Computed values

According to r²SCAN+rVV10, the reaction MoF6 → MoF5* + F* (with one of the surface's O pulled off it and onto the Mo in the product's settled form) on non-crystalline HfO₂ with 6.7 surface OH groups per square nanometer (1.19 nm² surface unit cell) (remark: one patch of a glass that a learned potential made; other bonds change too) has a Bader net atomic charge of the reacting Hf at the saddle point of 2.73 e, a Bader net atomic charge of the reacting O at the saddle point of -0.96 e, a Bader net atomic charge of the reacting Mo at the saddle point of 3.10 e and a Bader net atomic charge of the reacting F at the saddle point of -0.74 e.
At the r²SCAN+rVV10 level, the ligand transfer F* + AlCl(CH3)2 → Cl* + AlF(CH3)2, which hands Cl to the added Hf atom (originally bonded to 6 F) on HfF₄(100) slab with one more HfF₄ unit (surface unit cell of 1.52 nm²) shows a QTAIM charge of the reacting Hf atom in the transition state of 2.84 e, a QTAIM charge of the reacting F atom in the transition state of -0.84 e, a QTAIM charge of the reacting Al atom in the transition state of 2.41 e and a QTAIM charge of the reacting Cl atom in the transition state of -0.66 e.
At the r²SCAN+rVV10 level, the reaction HfCp(NMe2)3 → Hf(C5H5)(NMe2)2* + NMe2* (HfCp(NMe2)3 = (cyclopentadienyl)tris(dimethylamido)hafnium) at a full inhibitor layer of diethyl sulfide (bound by Et2S → C4H9S* + ½ H2; 2.7 per nm²), less one molecule per cell, on bare Cu(111) (1.48 nm² cell) (remark: an unconfirmed saddle; the inhibitors move aside, over an unknown barrier) shows a Bader net atomic charge of the reacting Hf at the saddle point of 2.22 e and a Bader net atomic charge of the reacting N at the saddle point of -1.14 e.
At the r²SCAN+rVV10 level, the reaction O-H* + Hf(NMe2)4 → O-Hf(NMe2)3* + HNMe2 (Hf(NMe2)4 = tetrakis(dimethylamido)hafnium) at a full inhibitor layer of benzotriazole (bound by benzotriazole + OH* → C6H4N3* + H2O; 2.1 per nm²), less one molecule per cell, on non-crystalline SiO₂ with 4.1 surface OH groups per square nanometer (1.45 nm² surface unit cell) (remark: one patch of a glass that a learned potential made; the reference layer relaxed to a lower form; the slab has a lower form) shows a Bader net atomic charge of the reacting Hf at the saddle point of 2.48 e and a Bader net atomic charge of the reacting N at the saddle point of -1.26 e.
At the r²SCAN+rVV10 level, the reaction HfCl4 → HfCl3* + Cl* at a full inhibitor layer of hexafluoroacetylacetone (enol) (bound by Hhfac → C5HO2F6* + ½ H2; 2.5 per nm²), less one molecule per cell, on clean Ru(0001) surface (1.57 nm² surface unit cell) shows a Bader net atomic charge of the reacting Hf at the saddle point of 2.31 e and a Bader net atomic charge of the reacting Cl at the saddle point of -0.45 e.
At the r²SCAN+rVV10 level, the reaction N-Hf(NEtMe)3* + NH3 + NH3 → N-Hf(NH2)(NEtMe)2* + HNEtMe + NH3 (co-reactant's ligand exchange; following N-H* + Hf(NEtMe)4 → N-Hf(NEtMe)3* + HNEtMe; the grafted Hf is bonded to one NH and one NH2 of the surface) on β-Si3N4(0001) with 6.0 NH2 and 6.0 NH per nm² (1.50 nm² cell) shows a Bader net atomic charge on the reacting Hf atom, transition state of 2.48 e.